Simulation summary

r²SCAN molecular dynamics run on reconstructed clean m-HfO2(001) surface, subsequently with O exchanged for 2 F (0.9 per nm²), recoil ejection of HfF from the surface, outward kick normal to the surface on all of HfF including shared ligands, 5 Hf-O and 1 F-Hf bonds to the surface, Hf 1.20 Å below the highest atom, A = 1.06 nm², T = 0 K (remark: not checked against measurements) finished: est. post-escape outward K.E. of HfFO2 (recoil energy 18.98 eV) = 0.52 eV, est. post-escape outward K.E. of HfFO2 (recoil energy 31.64 eV) = 13.44 eV